crystal, symmetry, system, functional, remark, result
4H-silicon carbide, -, "beryllium dopant on a carbon site (Be(C)), 4H polytype, charge -1, C1 but nearly C3v symmetry, atom: the defect's Be, with 4 Si as neighbours", r²SCAN, -, "on-site force constant (stiffest axis, with all other atoms held) 22.1 eV/Å²; on-site force constant (middle axis, with all other atoms held) 19.8 eV/Å²; on-site force constant (softest axis, with all other atoms held) 14.6 eV/Å²"
otherwise H-terminated Si0.25Ge0.75(001)-(2×1), -, "band of the twist of BH2 bonded to two Si (mixed with the wag of H bonded to B and Si; one mode per cell) at the reacting site after the step B2H6(g) → BH3* + BH3(g) (at the two atoms of one dimer (bare Si and bare Si)), cell area 2.5 nm²", r2SCAN+rVV10, the product may have lower forms, share of the named motion in the band 58 %
IrAl, Pm-3m, "Si migration by the vacancy mechanism, on Ir's site, paired with a vacancy of Ir", r²SCAN, -, Bader charge of Si (in the lowest state) -0.60 e; magnetic moment of Si (in the lowest state) 0 μB; relaxation volume (in the lowest state) -2.7 Å³; shortest Si-Al distance (in the lowest state) 2.56 Å; shortest Si-Ir distance (in the lowest state) 2.66 Å
gas-phase formation of Al(CH3S)F2 and HF from AlF3 and CH3SH by protonolysis, -, -, collision-limit rate theory on ωB97M-V//ωB97X-D3(BJ), "this method missed its lab check on rates; no saddle was found, and the real rate may be far lower", "log10 of an upper bound on the rate constant in cm³ molecule⁻¹ s⁻¹ (100 °C, high-pressure limit) -19.7; log10 of an upper bound on the rate constant in cm³ molecule⁻¹ s⁻¹ (200 °C, high-pressure limit) -17.6; log10 of an upper bound on the rate constant in cm³ molecule⁻¹ s⁻¹ (300 °C, high-pressure limit) -16.1; log10 of an upper bound on the rate constant in cm³ molecule⁻¹ s⁻¹ (400 °C, high-pressure limit) -15.1"
fivefold site on the (100) surface of ScF3, -, "ligand transfer F* + TiCl4 → Cl* + TiFCl3, which hands Cl to a top Sc atom (originally bonded to 5 F), 1.62 nm² surface cell", r2SCAN+rVV10, -, length of the new Cl-Sc bond in the product 2.66 Å
amorphous oxide with a metal composition of In:Ga:Zn = 1:1:4, -, "In atom (bonded to 5 O at 2.07 to 2.28 Å), quenched structure 6, no defects", LAK on r2SCAN geometries, "such values missed their lab check, which had only other elements; a learned potential made the glass", quadrupole coupling C_Q of ¹¹⁵In -274 MHz
bare Cu(100), -, "Cl atom (in Cl3Si; bonded to Si, and to Cu of the surface; one of 2 alike) of reacted SiCl4 (split into Cl3Si (on Cu) and Cl (on Cu)), coverage 0.99 per nm²", r2SCAN ΔSCF on r2SCAN+rVV10 geometries, "its lab check passed, but had no case like this; other products may be lower", "core-level Cl 2p3/2 binding energy (from the Fermi level, calibrated to one measured line) 199.25 eV"
ordered Hf0.5Zr0.5O2, #7, "silver dopant on a hafnium site (Ag(Hf)), polar orthorhombic phase, Hf and Zr in alternate (001) planes, charge 0, spin 1/2, about C1 symmetry, nucleus: O with 2 Hf at 2.10 to 2.14 Å, 1 Zr at 2.19 Å and 1 O at 2.20 Å, 2.2 Å from the atom with the most spin", HSE, -, isotropic ¹⁷O hyperfine coupling a -54.0 MHz; axial ¹⁷O hyperfine coupling b (A∥ = a + 2b) -57.2 MHz; quadrupole coupling eQVzz/h of ¹⁷O -4.76 MHz; field-gradient asymmetry η 0.17; net spin on the atom (in its Voronoi cell) 0.348 electrons; net s spin on the atom (in its PAW sphere) 0.009 electrons
Ru(0001) with a (2×2) O adlayer at quarter-monolayer coverage in hcp hollows, -, "band of the antisymmetric C-H stretch of CH3 bonded to Si (6 modes per cell) at the reacting site after the step SiMe3(NMe2) → SiMe3* + NMe2*, cell area 1.0 nm²", GGA-PBEsol, such values missed their lab check in r2SCAN+rVV10; the product may have lower forms, harmonic wavenumber (intensity-weighted mean) 3033 cm-1
short-circuited TiN(111)/Hf0.5Zr0.5O2(001)/TiN(111) capacitor with a polar Pca2_1 film and Ti-terminated electrodes, -, "8 cation planes thick, ordered alloy, rock-salt TiN strained to fit the film, single domain, polarization counted from cubic fluorite, with Ga in place of all the outermost cations and 1/2 O removed for each outermost cation at its top interface", spin-polarized r2SCAN+rVV10 on geometries relaxed without spin, not checked against measurements; an interface reacted, energy difference between the polarities (polarized up minus down) -0.89 J/m²
a-Sc2O3, -, "one Kr atom, at one cell's bottleneck, in a ring of 5 Sc and 5 O atoms, centred 1.16 Å from the nearest atom of the undisturbed glass, closest contact Kr to O 2.52 Å, at the transition state", r2SCAN+rVV10, a learned potential made the glass; bonds of the glass change; a lower path may be missing, harmonic wavenumber of the guest with the glass held still (highest mode) 210 cm-1; harmonic wavenumber of the guest with the glass held still (2nd highest mode) 180 cm-1
"amorphous Si2N2O with 1.7 NH2, 3.4 OH and 3.4 NH per nm²", -, "etch step (*N)(*O)2Si(NH2) + HCl(g) → (*N)(*O)2SiCl + NH3(g) (HCl replacing NH2), at the Si that starts bonded to O at 1.63, O at 1.64, N at 1.71 and N at 1.72 Å, whose 1.71 Å bond breaks, 1.18 nm² cell", HSE06-D3(BJ)//r2SCAN+rVV10, "r2SCAN+rVV10 missed its lab check on barriers; a higher saddle may lie on the way; its edge-sharing tetrahedra may be unusually reactive; one patch of a glass that a learned potential made; one site of one small amorphous model; the saddle covers only a later part of the step; the saddle covers only part of the step; the surface is metastable, as it has a lower form", reverse barrier (from the adsorbed products) 0.87 eV
ordered Ga0.875Al0.125As, #216, "rhenium dopant on an aluminum site (Re(Al)), ordered alloy", r²SCAN, -, "distance from the Re atom to its nearest neighbour, As (charge +1) 2.41 Å; displacement of the Re atom from the lattice site (charge +1) 0.03 Å; distance from the Re atom to its nearest neighbour, As (charge 0) 2.40 Å; displacement of the Re atom from the lattice site (charge 0) 0.02 Å"
(11-20) face of alpha-AlF3, -, "reaction Al* + 3 F* + 3 HNMe2(g) → Al vacancy + Al(NMe2)3(g) + 3 HF(g) at a top Al atom (originally bonded to 5 F), 1.39 nm² surface cell", HSE06-D3(BJ)//r2SCAN+rVV10, r2SCAN+rVV10 missed its lab check on which materials etch, overall reaction energy per atom removed 6.89 eV
amorphous oxide with a metal composition of In:Ga:Zn = 3:2:1, -, "Ga atom (bonded to 5 O at 1.87 to 2.21 Å), quenched structure 4, no defects", r2SCAN with semicore states, such values missed their lab check; a learned potential made the glass, quadrupole coupling C_Q of ⁷¹Ga 19.1 MHz
Ti substituting on the Mo site at the (211) twin interface in C11b-type MoSi2, -, Γ = 1/0.85 atoms/nm², GGA-PBEsol, not checked against measurements, segregation energy from a substitutional site in bulk MoSi2 (negative if bound) (most stable site) -0.52 eV
beta-gallium(III) oxide, #12, "cobalt dopant on a gallium site (Co(Ga)), Ga site surrounded by 6 O atoms averaging 2.00 Å away, m_tot(q = 0) = 0 μB, m_tot(q = -1) = 1 μB, q = -1 not in its ground-state configuration", HSE, "the spin is unsure; a lower electronic state was found; a real capture probably passes through an excited state; such barriers missed their lab check, and real ones can be far lower", classical capture barrier from the configuration-coordinate curves (electron capture at charge 0) 0.04 eV; Marcus capture barrier (electron capture at charge 0) 0.04 eV
parallel two-layer stack of CdCl2 on ZrSe2 during interlayer slip from the AbC AbC state to the AbC BcA state, -, "stacking written from the bottom layer up, anion sites capitalized, lattice mismatch fully accommodated by strain", rev-vdW-DF2, not checked against measurements; sensitive to the choice of valence shells, interlayer binding energy (in AbC AbC stacking) 14.87 meV/Å²; sliding barrier (out of AbC AbC stacking) 19.22 meV per unit cell; sliding barrier per area (out of AbC AbC stacking) 1.545 meV/Å²; sliding barrier (out of AbC BcA stacking) 7.35 meV per unit cell; peak interlayer shear stress (out of AbC AbC stacking) 317 MPa
C6H6-precovered Mo(110) (1.7 C6H6 per nm²) with adsorbed N2H4, -, surface cell area 1.75 nm², RPBE//rev-vdW-DF2, the same calculation in rev-vdW-DF2 missed its lab check on clean surfaces; the clean surface's cell may differ in width, change in adsorption energy from the clean surface (positive if weaker) 0.50 eV
clean GaAs(110) surface, -, "reaction AsH3(g) → AsH2* + H* (dissociative adsorption; AsH2 goes to the In atom and H to the As atom) at two bonded surface atoms (bare In and bare As), 1.35 nm² surface cell", HSE06-D3(BJ)//r2SCAN+rVV10, r2SCAN+rVV10 missed its lab check on barriers, activation barrier (from the adsorbed state) 1.32 eV; transition-state energy (relative to the separated reactants) 0.53 eV; reverse barrier 1.39 eV
zinc-blende InP, F-43m, "W on In's site, neutral, 1 unpaired electron", r²SCAN, sensitive to a small gap between the defect's levels, on-site force constant of W (softest direction) 18.6 eV/Å²; on-site force constant of W (intermediate direction) 19.0 eV/Å²; on-site force constant of W (stiffest direction) 19.0 eV/Å²
GeH4 on hydroxylated bixbyite In2O3(111) with 3.4 bridging OH per nm², -, "molecular adsorption, coverage 0.56 nm⁻²", RPBE-D3//r2SCAN+rVV10, not checked against measurements, adsorption energy (negative if bound) -0.26 eV
β-silicon nitride, -, "silicon–silicon defect pair (Si(N)–Si(N)), charge +1, spin 1/2, on the N site with 3 Si at a mean 1.73 Å and the N site with 3 Si at a mean 1.73 Å, about C3 symmetry, nucleus: N with 3 Si at 1.78 Å, 2.94 Å from the atom with the most spin", DD-PBE0 on HSE06 geometries, this charge is never the stable one, isotropic ¹⁴N hyperfine coupling a 6.64 MHz; axial ¹⁴N hyperfine coupling b (A∥ = a + 2b) 2.92 MHz; quadrupole coupling eQVzz/h of ¹⁴N -1.54 MHz; net spin on the atom (in its Voronoi cell) 0.055 electrons
parallel bilayer of boron phosphide in Ab Bc stacking, -, "site order: bottom to top, uppercase = anion", rev-vdW-DF2, not checked against measurements, valence band maximum relative to the vacuum above -5.209 eV; conduction band minimum relative to the vacuum above -4.429 eV
reactant complex of the gas-phase protolysis MoHCp(CO)3 + HCOOH → MoH(HCOO)(CO)3 + CpH, -, total electron spin 0, r2SCAN-D4//ωB97X-D3(BJ), not checked against measurements, enthalpy at 298 K relative to the separated reactants -19.3 kJ/mol
Al(CH3)3F* fragmentation step giving Al(CH3)2F* + CH3* on a RuAl(110) slab with an Al/Ru mixed termination, -, -, harmonic transition-state theory on RPBE//rev-vdW-DF2, -, "log10 of the backward rate constant in s⁻¹ (300 °C, per site at unit coverages) 4.4"
clean Si0.5Ge0.5(100)-p(2×2) with buckled dimers, -, "C atom (bonded to H and 2 C, and to Ge of the surface) of intact adsorbed RuCp2, θ = 0.82 nm⁻²", PBEsol ΔSCF on r2SCAN+rVV10 geometries, "its lab check passed, but had no case like this; one random arrangement of the alloy; partly dissociated, with a bond stretched by over 18%", "core-level C 1s binding energy (from the vacuum level of the adsorbate-free surface, calibrated to one measured line) 289.31 eV"
[Sc(C4H3O6)(H2O)4] in aqueous solution, -, "capped trigonal prismatic, singlet, ligand bound by 1 alcohol O and 2 carboxyl O, protonated at alcohol O; ligand, in any protonation state: L-tartrate", ωB97M-V/SMD//B3LYP-D4 with 12 explicit outer waters, -, total intrinsic atomic orbital charge on the outer waters 0.16 e
amorphous oxide with a metal composition of In:Ga:Zn = 5:1:6, -, "Ga atom (with a share of the trapped electrons; neighbours O at 1.88, 1.91, 2.04 and 2.12 Å; nearest metal In at 2.75 Å; 2.75 Å from the defect) at interstitial H (charge -1; as a hydroxyl; nearest metals Zn at 2.4 Å, Zn at 2.4 Å, Zn at 2.4 Å, Ga at 2.6 Å and In at 2.7 Å)", r²SCAN, "such values missed their lab check; a learned potential made the glass; it may ionize in a larger cell; metals trap two of the electrons, and in HSE06 such forms are almost never as stable as charge +1; includes a lasting rearrangement of the glass", quadrupole coupling C_Q of ⁷¹Ga 11.0 MHz; field-gradient asymmetry η 0.49
C-on-O substitutional defect near the amorphous SiO2/amorphous InGaZnO4 heterointerface, -, distance from interface 1 into the amorphous SiO2: 1.2 Å, TASK, one site in one model; a metastable level in HSE06; a nearby site is lower; a lower state of another sort isn't counted; includes a wider rearrangement of the stack; the same calculation in HSE06 missed its lab check, transition level above valence band of amorphous InGaZnO4 (+3/+2) 0.11 eV
amorphous oxide with a metal composition of In:Ga:Zn = 2:1:2, -, "O atom (bonded to 3 In and 1 Zn; 3.79 Å from the defect) at an O vacancy holding one H (charge +1; as H on metal; the missing O was bonded to 2 Ga and 1 Zn; nearest metals Ga at 1.7 Å, Zn at 2.1 Å, Ga at 2.8 Å, Zn at 2.9 Å and In at 3.4 Å)", r²SCAN, such values missed their lab check; a learned potential made the glass; includes a lasting rearrangement of the glass, quadrupole coupling C_Q of ¹⁷O -2.27 MHz; field-gradient asymmetry η 0.73
amorphous Ga-Zn oxide (Ga:Zn = 5:1), -, "O atom (bonded to 3 Ga; 2.89 Å from the defect) at interstitial H (charge -1; as H on metal; nearest metals Ga at 1.6 Å, Ga at 2.1 Å, Ga at 2.5 Å, Ga at 3.0 Å and Ga at 3.7 Å)", r²SCAN, "not checked against measurements; a learned potential made the glass; usually not the lowest form at this charge; includes a lasting rearrangement of the glass; without the cell's charged background, about 0.2 eV higher per unit of positive charge; with the core hole its sign may differ", initial-state O 1s binding-energy shift (relative to its element's mean in the defect-free film) -0.73 eV; initial-state O 1s binding-energy shift (relative to the same atom without the defect) 0.01 eV